{"compound": "amorphous Hf–Al–O–N (19.2 at.% Hf, 18.5 at.% Al, 54.9 at.% O and 7.5 at.% N)", "method": "r2SCAN+rVV10", "remark": "a learned potential made the glass", "density [g/cm³]": 7.142, "Young's modulus [GPa]": 160, "mean coordination of the cations": 5.50, "mean bond length [Å]": 2.000, "formation energy [eV/atom]": -3.23}